Calculated properties

At the PBEsol ΔSCF on r2SCAN+rVV10 geometries level, an O atom (in C7H9O3Ru; bonded to 2 O) of the adsorbed product of the step O-Ru(EtCp)* + O3 → O-Ru(EtCpO3)* (earlier: Ru(EtCp)(dmpd) binds at O-H and loses dmpd as Hdmpd; dmpd = 2,4-dimethylpentadienyl) on (101) surface of α-cristobalite SiO$_{2}$ with a single-silanol density of 4.9 nm⁻² (coverage 0.61 per nm²) (remark: its lab check passed, but had no case like this; the product may have lower forms; less sure, as electrons probably drifted into a level that the hole pulls down) shows an O 1s core ionization energy (relative to the vacuum level of the surface with no adsorbate, calibrated using one experimental peak) of 540.18 eV and an O 1s chemical shift referenced to the substrate's own O 1s line of 2.24 eV.